Calculated properties

r2SCAN+rVV10//rev-vdW-DF2 predicts that the reaction CH3CH2I* → CH2CH2I* + H* on Mo(110) precovered with 10.7 CO per nm² (1.12 nm² cell) (remark: the same calculation in rev-vdW-DF2 missed its lab check on clean surfaces' barriers; the barrier may be too high, as the path starts above the reactants' lowest state; the clean surface's value is doubtful; further bonds break past the saddle) has a ΔEa,app (covered − clean), with gas-phase reference states of 2.12 eV.